PBEsol on HSE06 geometries predicts that B on Al's site next to Be on Al's site in wurtzite AlN (P63mc) (charge 0, spin 1/2, about C1 symmetry, nucleus: Al with 4 N at 1.86 to 1.96 Å, 1.96 Å from the atom with the most spin) (remark: the isotropic part lacks core polarization) has a ²⁷Al isotropic hyperfine coupling constant of -20.0 MHz and a ²⁷Al dipolar hyperfine coupling b (A∥ = a_iso + 2b) of 0.84 MHz.